AlCr₇O₁₂ in R3̄, #148
functional: the RPA on the spins' coupling (on r2SCAN+U's orbitals)
FM stabilisation energy in the random-phase approximation (RPA): -54 meV per magnetic atom

rhombohedral bismuth ferrite
functional: the RPA on the spins' coupling (on r2SCAN+U's orbitals)
FM stabilisation energy in the random-phase approximation (RPA): -190 meV per magnetic atom
superexchange interaction via one bridging anion in the random-phase approximation: -31.7 meV

CrOF in Pmn2₁, #31
functional: the RPA on the spins' coupling (on r2SCAN+U's orbitals)
FM stabilisation energy in the random-phase approximation (RPA): -10 meV per magnetic atom

Sr₃Co₂O₅Br₂ in Ccce, #68
functional: the RPA on the spins' coupling (on r2SCAN+U's orbitals)
FM stabilisation energy in the random-phase approximation (RPA): -226 meV per magnetic atom

inverse spinel manganese ferrite in P4₁22, #91
functional: the RPA on the spins' coupling (on r2SCAN+U's orbitals)
FM stabilisation energy in the random-phase approximation (RPA): -256 meV per magnetic atom

potassium ferrite in Cc, #9
functional: the RPA on the spins' coupling (on r2SCAN+U's orbitals)
FM stabilisation energy in the random-phase approximation (RPA): -318 meV per magnetic atom

Ba₂BiFeO₆ in Fm3̄m, #225
functional: the RPA on the spins' coupling (on r2SCAN+U's orbitals)
FM stabilisation energy in the random-phase approximation (RPA): -97 meV per magnetic atom

V₂SiO₄ in Imma, #74
functional: the RPA on the spins' coupling (on r2SCAN+U's orbitals)
FM stabilisation energy in the random-phase approximation (RPA): -244 meV per magnetic atom